DFT results

* cubic K2NaCoN6O12 (space group Fm-3), neutral cobalt-on-nitrogen antisite defect (Co_N), 44-atom cell, from the pure elements: SCAN+rVV10 (remark: doubtful: it includes the strain energy of another functional's geometry) E_f 0.79 eV